crystal  symmetry  theory  n(Pt 5d) per atom summed over filled states  mean energy of the filled platinum 5d states measured from the Fermi level [eV]  n(Cd 4d) per atom summed over filled states  mean energy of the filled cadmium 4d states measured from the Fermi level [eV]  n(As 4s) per atom summed over filled states  mean energy of the filled arsenic 4s states measured from the Fermi level [eV]
Pt5CdAs  P4/mmm, no. 123  r2SCAN meta-GGA  9.0  -2.98  10  -8.57  1.6  -12.63